Simulation summary

crystal & space group & method & formation energy per atom [eV/atom] \\
\hline
Pr$_4$Sb$_3$Se & P2/c & r2SCAN & -1.63 \\